{"formula": "Ag", "sg": "Fm-3m", "case": "tensile axis ∥ [100], all other σij = 0", "xc": "r2SCAN meta-GGA", "remark": "not checked against measurements; in r2SCAN an instability sets in before the peak", "engineering strain corresponding to the ideal tensile strength [%]": 35}
{"formula": "CH3CH2OH(ads) → CH2CH2OH(ads) + H(ads) on chd-precovered (1.9 nm⁻²) Ru(0001)", "case": "1.59 nm² cell, chd: 1,3-cyclohexadiene", "xc": "harmonic transition-state theory on rev-vdW-DF2", "remark": "this method missed its lab check on clean surfaces' barriers", "log10 k_fwd (s⁻¹) at 200 °C": 5.4, "log10 k_fwd (s⁻¹) at 300 °C": 6.5, "log10 k_fwd (s⁻¹) at 400 °C": 7.4, "common logarithm of the rate constant of the back reaction in s⁻¹ per site, at 300 °C and unit coverages": 5.0}
{"formula": "V_O defect in amorphous In-Al-Zn oxide, In/Al/Zn = 3/1/2", "case": "mean over 6 sampled sites, local environment of O: 3 In + 1 Zn", "xc": "HSE06 hybrid DFT", "remark": "a learned potential made the glass; not checked against measurements", "lowest single-hop vacancy migration barrier, charge +2 [eV]": 0.65}
{"formula": "wurtzite-structured ZnO(0001) thin film with rhenium (0001) top and bottom electrodes shorted together", "case": "N = 8 cation planes, hexagonal close-packed Re strained to the film, monodomain", "xc": "LDA on r²SCAN+rVV10 geometries", "remark": "the same calculation in r2SCAN+rVV10 missed its lab check; an interface reacted; a band edge is near the Fermi level in r2SCAN+rVV10, so carriers may spill into the film; includes any change in the interface's bonding", "change in electron Schottky barrier height on polarization reversal (P away from minus toward the electrode) [eV]": -0.69}
{"formula": "amorphous In-Ga-Zn-O (In:Ga:Zn = 3:2:1)", "case": "Ga atom (neighbours O at 1.85, 1.89, 1.97 and 2.18 Å; H at 1.67 Å; nearest metal In at 3.05 Å; 1.67 Å from the defect) at an O vacancy holding one H (charge +1; as H on metal; the missing O was bonded to 1 In, 1 Ga and 1 Zn; nearest metals Ga at 1.7 Å, In at 2.0 Å, Zn at 3.2 Å, Ga at 3.2 Å and In at 3.7 Å)", "xc": "LAK on r²SCAN geometries", "remark": "such values missed their lab check; a learned potential made the glass; includes a lasting rearrangement of the glass", "⁷¹Ga quadrupolar coupling constant C_Q [MHz]": 13.0, "asymmetry parameter η of the electric field gradient tensor": 0.76}
{"formula": "reaction SiHCl3* → SiHCl2* + Cl* on Ni-terminated δ-Ni2Si(100) (axes b < a < c) precovered with 5.7 Cl per nm²", "case": "simulation cell of 1.05 nm² in the surface plane", "xc": "rev-vdW-DF2", "remark": "the barrier may be too high, as the path starts above the reactants' lowest state", "transition-state Cl–Si bond length for the bond being broken [Å]": 2.59, "imaginary frequency of the transition state (magnitude, rigid slab) [1/cm]": 65, "net QTAIM charge on the adsorbate in the transition state [e]": -0.25, "ZPE difference between transition state and initial state [eV]": 0.00}
{"formula": "Ruddlesden-Popper Ba4Ti3O10", "case": "stress-free, space group Fmm2, the ideal Ruddlesden-Popper cell's axes a ≤ b", "xc": "r²SCAN+rVV10", "remark": "not checked against measurements", "mean metal–anion–metal bridging angle between octahedra [°]": 174.2, "maximum angular distortion of the unit cell from 90° [°]": 0.1}
{"formula": "protonolysis reaction W(OH)Cl5(g) + H2O(g) → W(OH)2Cl4(g) + HCl(g)", "xc": "r²SCAN-D4//ωB97X-D3(BJ)", "remark": "the same calculation in ωB97M-V missed its lab check on activation energies", "activation enthalpy at 298 K relative to the separated reactants on the singlet surface [kJ/mol]": 54.2}
{"formula": "S2W", "sg": "P63/mmc", "case": "2H, uniaxial tensile stress along [10-10]", "xc": "r²SCAN+rVV10", "volumetric strain at a tensile strain of 30% [%]": 18.4}
{"formula": "Al(CH3)Cl* → Al(CH3)* + Cl* on Al/Cu-terminated θ-CuAl2(101)", "xc": "rev-vdW-DF2", "remark": "this method missed its lab check", "reaction barrier measured from the adsorbed reactant [eV]": 0.27}
{"formula": "protonolysis reaction SiH(CH3)3(g) + H2(g) → SiH2(CH3)2(g) + CH4(g)", "xc": "ωB97X-D3(BJ)", "activation entropy at 298 K and 1 bar relative to the separated reactants on the singlet surface [J/(mol K)]": -111.5, "zero-point energy correction to the activation enthalpy from separated reactants (singlet pathway) [kJ/mol]": 11.4}
{"formula": "HCl-covered GaAs(110) (4.4 HCl/nm², initially bare)", "case": "removal of one surface atom as AsCl3(g), lateral cell area of 1.35 nm²", "xc": "r²SCAN+rVV10", "remark": "not checked against measurements; an upper bound", "removal energy at the easiest site found, with any ligands taken from the surface [eV]": 6.29}